{"compound": "In2Ga4P3Bi3", "space_group": "P3m1", "method": "PET-OMat-S (machine-learned potential)", "remark": "without LO-TO splitting", "top optical phonon [cm⁻¹]": 316}